DFT results

Q: What does DFT-r2SCAN give for aluminium antimonate (I41md, tetragonal)?
A: The avg. Bader charge (Al) is 2.60 e, the avg. Bader charge (Sb) is 3.13 e and the avg. Bader charge (O) is -1.43 e.

Task: estimate the DFT-r2SCAN result for CoMnVTi (P4mm, tetragonal).
Answer: avg. Bader charge (Ti) 1.25 e, avg. Bader charge (V) 0.83 e, avg. Bader charge (Mn) -0.95 e and avg. Bader charge (Co) -1.12 e

Task: estimate the DFT-r2SCAN result for GaCuBaP2 (C2/m, monoclinic).
Answer: avg. Bader charge (Ba) 1.34 e, avg. Bader charge (Cu) 0.24 e, avg. Bader charge (Ga) 0.77 e and avg. Bader charge (P) -1.18 e

Task: estimate the DFT-r2SCAN result for GaCu2Ni6 (P42/mnm, tetragonal).
Answer: avg. Bader charge (Ni) -0.07 e, avg. Bader charge (Cu) 0.00 e and avg. Bader charge (Ga) 0.42 e

Q: What does DFT-r2SCAN give for CuCaCsH4 (P21/m, monoclinic)?
A: The avg. Bader charge (Cs) is 0.77 e, the avg. Bader charge (Ca) is 1.49 e, the avg. Bader charge (Cu) is 0.03 e and the avg. Bader charge (H) is -0.57 e.

Task: estimate the DFT-r2SCAN result for Zr3BP (Cmcm, orthorhombic).
Answer: avg. Bader charge (Zr) 1.35 e, avg. Bader charge (B) -2.18 e and avg. Bader charge (P) -1.88 e

Q: What does r2SCAN+U give for Ti3Co3Te2O16 (Cm, monoclinic)?
A: The avg. Bader charge (Co) is 1.54 e, the avg. Bader charge (Ti) is 2.38 e, the avg. Bader charge (Te) is 3.43 e and the avg. Bader charge (O) is -1.16 e.

Task: estimate the r2SCAN+rVV10 result for Bi3Y8Sb3 (C2, monoclinic).
Answer: avg. Bader charge (Y) 1.46 e, avg. Bader charge (Bi) -1.89 e and avg. Bader charge (Sb) -2.01 e

Q: What does DFT-r2SCAN give for Sn2InRh2 (Pmmn, orthorhombic)?
A: The avg. Bader charge (Rh) is -0.82 e, the avg. Bader charge (In) is 0.63 e and the avg. Bader charge (Sn) is 0.51 e.

Task: estimate the DFT-r2SCAN result for MgIr8 (I4/mmm).
Answer: avg. Bader charge (Mg) 1.64 e and avg. Bader charge (Ir) -0.21 e

Q: What does r2SCAN+rVV10 give for C12H12N8NiO (P-1)?
A: The avg. Bader charge (Ni) is 1.01 e, the avg. Bader charge (C) is 0.46 e, the avg. Bader charge (O) is -1.29 e, the avg. Bader charge (N) is -0.98 e and the avg. Bader charge (H) is 0.22 e.

Q: What does DFT-r2SCAN give for ZnNiCa (Imma, orthorhombic)?
A: The avg. Bader charge (Ca) is 1.27 e, the avg. Bader charge (Ni) is -0.79 e and the avg. Bader charge (Zn) is -0.47 e.

Q: What does r2SCAN+rVV10 give for Hg6TiAs4Cl7 (Pa-3)?
A: The avg. Bader charge (Hg) is 0.41 e, the avg. Bader charge (Ti) is 1.89 e, the avg. Bader charge (As) is 0.08 e and the avg. Bader charge (Cl) is -0.67 e.

Task: estimate the DFT-r2SCAN result for La5Al2 (Ibam).
Answer: avg. Bader charge (La) 0.66 e and avg. Bader charge (Al) -1.66 e

Task: estimate the DFT-r2SCAN result for Ru3Hf3GeSi2 (P-62m, hexagonal).
Answer: avg. Bader charge (Hf) 1.68 e, avg. Bader charge (Ru) -0.92 e, avg. Bader charge (Ge) -0.27 e and avg. Bader charge (Si) -1.00 e

Task: estimate the DFT-r2SCAN result for IrMn4Mo (F-43m, cubic).
Answer: avg. Bader charge (Mo) 0.53 e, avg. Bader charge (Mn) 0.16 e and avg. Bader charge (Ir) -1.18 e